First-principles data

Al6Ge5 (space group R-3c), As substituting for Ge (6-fold site), 1 in 30 by r2SCAN -> substitution energy E_sub 0.11 eV
InSiTe3 (space group P-31m), Rh substituting for Te (Rh_{Te}), 1 in 18 by rVV10 -> substitution energy E_sub 1.57 eV
HfNi2Si2 (space group I4/mmm), La substituting for Hf (La_{Hf}), 1 in 5 by MACE-MPA-0 (machine-learned potential) -> substitution energy E_sub 0.47 eV
CoNi2Cu2Al5 (space group P4mm), Zn substituting for Cu (Zn_{Cu}) (next to 8 Al, 5 Cu and 1 Ni), 1 in 8 by r2SCAN -> substitution energy E_sub 0.95 eV
pyrite-type iridium oxide, Zn substituting for Ir (Zn_{Ir}), 1 in 16 by PBEsol -> substitution energy E_sub -1.00 eV
AgAlSSe (space group I2_12_12_1), Ge substituting for Al (Ge_{Al}), 1 in 8 by BEEF-vdW (remark: doubtful: it includes the strain energy of another functional's geometry) -> substitution energy E_sub 2.58 eV
ZnAl2GeN4 (space group I-42m), Bi substituting for Zn (Bi_{Zn}), 1 in 5 by r2SCAN -> substitution energy E_sub 6.41 eV
zinc-blende GaSb (space group F-43m), Be substituting for Ga, 1 in 16 by r2SCAN (remark: doubtful) -> substitution energy E_sub 0.59 eV